Calculated properties

Compound, Space group, Theory, Polycrystalline shear modulus in the Voigt-Reuss-Hill approximation [GPa], Young's modulus (Voigt–Reuss–Hill average) [GPa], C11 [GPa], C12 [GPa], C44 [GPa], Poisson's ratio (Hill)
CdCl₆Cs₂Pb, Fm3̄m, PET-MAD-S 1.6 (machine-learned potential), 11.80, 31.16, 54.77, 15.88, 8.35, 0.320